First-principles data

Within PET-OMat-S (machine-learned potential), Zr4Au4AlGa3 [P-43m] (+2% uniaxial strain along [001]) is found to have an average volume per atom of 21.0 A^3/atom.
Within r²SCAN, InGa<sub>4</sub>Al<sub>2</sub>N<sub>7</sub> [No. 160] is found to have an average volume per atom of 11.7 A^3/atom.
Within LDA, As2WTe3 [P-3m1] is found to have an average volume per atom of 24.1 A^3/atom.
Within PBEsol, In<sub>2</sub>Al<sub>3</sub>N<sub>5</sub> [No. 12] is found to have an average volume per atom of 10.1 A^3/atom.
Within GFN1-xTB (tight binding), Nb<sub>15</sub>Mn [No. 65] is found to have an average volume per atom of 18.4 A^3/atom.
CoPdSi<sub>2</sub> [No. 4] was studied in PBEsol, where its average volume per atom equals 12.2 A^3/atom.
Within PET-OMat-S (machine-learned potential), Mo<sub>3</sub>Rh<sub>4</sub>Co [No. 35] is found to have an average volume per atom of 14.3 A^3/atom.
Within PBEsol, TlInSe [No. 12] is found to have an average volume per atom of 28.6 A^3/atom.